Simulation summary

| formula | symmetry | method | vibrational free energy F<sub>vib</sub> at T = 50 K [meV/atom] | vibrational free energy F<sub>vib</sub> at T = 100 K [meV/atom] | vibrational free energy F<sub>vib</sub> at T = 200 K [meV/atom] | vibrational free energy F<sub>vib</sub> at T = 298 K [meV/atom] | vibrational free energy F<sub>vib</sub> at T = 600 K [meV/atom] | vibrational free energy F<sub>vib</sub> at T = 1000 K [meV/atom] |
|---|---|---|---|---|---|---|---|---|
| Cd<sub>3</sub>BeTe<sub>4</sub> | I-42m | r²SCAN+rVV10 | 25 | 18 | -10 | -48 | -209 | -482 |
| SrCaPb | Pnma | r²SCAN | 17 | 10 | -21 | -63 | -237 | -527 |
| ZrTa(PO<sub>4</sub>)<sub>3</sub> | R3c | r²SCAN | 93 | 91 | 83 | 69 | -6 | -156 |
| beta-AgI | P63mc | r²SCAN+rVV10 | 10 | -2 | -43 | -96 | -303 | -637 |
| Sr2ZnPN | P21/m | r²SCAN | 38 | 35 | 18 | -10 | -134 | -358 |
| Na2Fe(SO4)F3 | P21/m | r²SCAN+U | 70 | 68 | 56 | 36 | -59 | -239 |
| zinc-blende InP | F-43m | r²SCAN+rVV10 | 38 | 34 | 16 | -13 | -140 | -368 |
| K3SmGa3B12S12I | P6322 | r²SCAN | 75 | 71 | 59 | 39 | -56 | -236 |